DFT results

Rb3 Sb1 Te4 (No. 217) by GGA-PBEsol → electron band mass 0.42 m₀
C26H26Cl2N2S3 (P-1) by r2SCAN+D3(BJ) → electron band mass 1.90 m₀
O2 Si1 (No. 182) by HSE → electron band mass 0.58 m₀; vs experiment: O2 Si1 (amorphous): electron mass 0.5 m_e (film, tunnelling effective mass, thermally grown thin oxide, Fowler-Nordheim tunnelling)
Al1 Ga2 N3 (No. 36), uniaxial strain ∥ [001]: -3% by GLLB-SC → electron band mass 0.26 m₀
N (P-1) by DFT-LDA → electron band mass 1.34 m₀
Cu1 Lu1 O2 (No. 166) by GGA-PBEsol → electron band mass 0.64 m₀
C3Se8 (P-1) by rVV10 → electron band mass 1.48 m₀
La1 Mn1 O6 Sb1 (No. 149), under an applied pressure of 9 GPa by HSE (remark: doubtful) → electron band mass 1.83 m₀
Hg1 N3 Na1 O6 (No. 146) by AM05 → electron band mass 0.36 m₀
Ga1 In1 O4 Zn1 (No. 160), (10-10) biaxial strain, ε = +1% by PBEsol+D3 → electron band mass 0.18 m₀; vs experiment: unstrained Ga1 In1 O4 Zn1 (amorphous): electron mass 0.34 m_e
Li2 O1 (No. 62), under an applied pressure of 8 GPa by LAK → electron band mass 1.11 m₀
As1 Cl1 Se1 (No. 11) by DFT-LDA → electron band mass 0.26 m₀
C28H14O6 (P21/c) by PBEsol+D3 → electron band mass 2.61 m₀
C1 Hg1 N2 (No. 14), under an applied pressure of 2 GPa by r2SCAN+rVV10 (remark: doubtful) → electron band mass 1.34 m₀
I2 Pb1, isolated sheet, both in-plane lattice constants changed by +1% by WC → electron band mass 0.26 m₀
B8 BaO, (10-10) biaxial strain, ε = -3% by HLE16 → electron band mass 0.69 m₀; vs experiment: unstrained BaO (phase not stated): electron mass 0.86 m_e (500 to 700 K, polaron, Hall mobility)
Ca2Ge3O8 (C2/m) by TM → electron band mass 0.36 m₀
Cd2HgZnS4 (Pm), +1.5% biaxial strain in the (001) plane by DFT-LDA → electron band mass 0.10 m₀
As2 Ca1 O8 Sn1 (No. 12) by GGA-PBEsol → electron band mass 0.43 m₀
C1 O1 S1 (No. 160), under an applied pressure of 1.5 GPa by rev-vdW-DF2 → electron band mass 1.42 m₀
S6 Sn1 Zr2 (No. 164), (0001) biaxial strain, ε = -3.6% by HSE06+D3 → electron band mass 0.51 m₀
F4 Ge1 (No. 15) by rev-vdW-DF2 → electron band mass 0.76 m₀
cubic KTaO3 by BLYP → electron band mass 0.41 m₀; vs experiment: electron mass 0.8 m_e (perovskite, density-of-states, Seebeck coefficient)
Li2SiSeO6 (R3), on the lattice of Li2SiTeO6 by MS2 → electron band mass 0.71 m₀
SnSeO (P31) by GLLB-SC → electron band mass 0.32 m₀
Bi3 Nb1 O7 (No. 20), (010) biaxial strain, ε = +1.6% by r²SCAN → electron band mass 0.65 m₀
Cs2 Pb1 Te2 (No. 72), (001) biaxial strain, ε = -2.4% by r²SCAN (remark: doubtful) → electron band mass 1.34 m₀
Cu3 F1 S3 Te1 (No. 160) by TASK → electron band mass 0.50 m₀
Pb3 S1 Se1 Te1 (No. 12), +2.4% biaxial (100) strain at constant perpendicular cell length by r²SCAN → electron band mass 0.17 m₀
Cs1 F6 In2 K1 (No. 146) by r²SCAN (remark: doubtful: the result may have an error that comes from the set-up or the analysis) → electron band mass 0.93 m₀
Sr2AuAsO6 (C2/m), -0.75% biaxial strain in the (010) plane by LMBJ → electron band mass 2.55 m₀
C10H8Cl2CuI2N2 (No. 2), +1.5% [100] uniaxial strain, lateral dimensions fixed by r2SCAN+D3(BJ) (remark: doubtful) → electron band mass 3.19 m₀